Calculated properties

## β-Si₃N₄(0001) with 5.3 HF/nm² adsorbed on a surface initially bearing 6.0 F/nm² and 6.0 NH/nm², 1.50 nm² cell
r2SCAN+rVV10 results
remark: a rebuilt layer, which a real surface needn't reach
shift of the vacuum level from the unmodified surface (against the potential deep in the slab): -0.56 eV

## initially bare monoclinic WO3(001), after adsorbing 5.5 HBr per nm², 1.08 nm² cell
RPBE//r2SCAN+rVV10 results
shift of the vacuum level from the unmodified surface (against the potential deep in the slab): -0.22 eV

## Si(100)-(2×1):Br (one Br on each dimer atom) with 0.8 Br per nm² replaced by F, 1.18 nm² cell
rev-vdW-DF2//r2SCAN+rVV10 results
remark: r2SCAN+rVV10 missed its lab check on level shifts
shift of the vacuum level from the unmodified surface (against the potential deep in the slab): 0.07 eV

## pristine rutile SnO₂(110) after substitution of 2 Br for each of 0.8 O/nm², 1.29 nm² cell
HSE06//r2SCAN+rVV10 results
remark: sensitive to the slab's thickness
shift of the vacuum level from the unmodified surface (against the potential deep in the slab): 0.06 eV